Computed values

1. LaMg₂Pd intermetallic (Cmcm, #63): r2SCAN mean Bader basin volume (La) 27.0 Å³, mean Bader basin volume (Mg) 13.2 Å³, mean Bader basin volume (Pd) 41.9 Å³
2. Hf₂ON₂ (P1, #1): HSE06 calculated band gap 3.01 eV
3. Na₂Au₂SeS (Amm2, #38): r2SCAN volume 24.2 Å³ per atom
4. potassium indium chloride K₃InCl₄ (Cmmm, #65): r2SCAN+SOC valence spin splitting 0.00 meV, valence spin splitting coefficient α 0.00 eV Å, conduction spin splitting 0.00 meV, conduction spin splitting coefficient α 0.00 eV Å
5. C₇H₈BNO₂ (P2₁2₁2₁, #19): r2SCAN+rVV10 gap slope with pressure -2.4 meV/GPa, calculated gap slope with log volume 0.04 eV, calculated least direct gap slope with log volume -0.12 eV, hydrostatic bulk modulus 17.3 GPa
6. LiLa2IrO6 (P21/c): r2SCAN energy above hull 0.0 meV/atom, cohesive energy 5.94 eV/atom, density 7.72 g/cm³, formation energy with spin-orbit coupling -2.595 eV/atom, cohesive energy with spin-orbit coupling 5.87 eV/atom
7. La5InSn2 (I4/mcm): r2SCAN nearest neighbours (In–In) 3.21 Å, nearest neighbours (La–La) 3.21 Å, nearest neighbours (La–Sn) 3.32 Å
8. TlPbI₂Br (Cmcm, #63): r2SCAN+rVV10 electron effective mass 0.41 electron masses